Calculated properties

YInAl2N4 (#160) was studied in DFT-PBEsol, where its mean atomic volume equals 11 Å³/atom.